Computed values

compound & system & method & remark & result \\
\hline
methylated amorphous SiO2 (a model of SiOCH), with 2.8 Si-CH3 and 1.4 OH per nm² & reaction O-H* + HBpin → O-B(pin)* + H2 (HBpin = pinacolborane), 1.45 nm² cell & HSE06-D3(BJ)//r²SCAN+rVV10 & r2SCAN+rVV10 missed its lab check on barriers; one patch of a glass that a learned potential made; the slab may have a lower form & activation barrier (from the adsorbed state) 1.74 eV; transition-state energy (relative to the separated reactants) 0.93 eV \\
otherwise Cl-covered Si(001)-2×1 & reaction Si2H6(g) → Si2H5* + H* (dissociative adsorption) at the two atoms of one dimer (bare Si and bare Si), 2.36 nm² cell & HSE06-D3(BJ)//r²SCAN+rVV10 with a ωB97M-V cluster correction & r2SCAN+rVV10 missed its lab check on barriers & activation barrier (from the adsorbed state) 0.35 eV; transition-state energy (relative to the separated reactants) -0.44 eV; reverse barrier 2.08 eV \\